Computed values

When NaBaTiBiO6 (#216) is calculated with r²SCAN, the density is 6.424 g/cm3, the avg. NN distance r_NN is 2.154 angstrom, the a is 8.095 angstrom and the mean Ti-site bond distance (CN = 6) is 1.961 angstrom. When a sheet of Sn2SO is calculated with SCAN (remark: doubtful), the electron affinity (EA) is 3.5 eV. We ran HSE06 on a 2D sheet of GeSSe and found that its calculated band gap is 0.8 eV. We ran PET-MAD-S 1.6 (machine-learned potential) on Sn2Bi2SeTe4 (#8) and found that its cell volume per atom is 35 Å3/atom. When MnZnSb2O7 (#5) (+0.8% uniaxial deformation along [010]) is calculated with LDA, the net magnetic moment μ is 0.5 μ_B/atom. When a 2D sheet of ordered Ge0.75Sn0.25O is calculated with HSE06, the calculated band gap is 3.8 eV. When NbW3S8 (#187) is calculated with GFN1-xTB (tight binding), the elastic stiffness coefficient c33 is 85.49 GPa and the elastic stiffness coefficient c44 is 6.45 GPa. When ordered AlTe0.5Se0.5 (#187) (+3% shear deformation between [11-20] and [0001]) is calculated with r2SCAN+D4, the hole conductivity effective mass (directional harmonic mean) is 0.450 mₑ, the strain energy per atom is 0.523 meV/atom and the shear stress component is 0.198 GPa.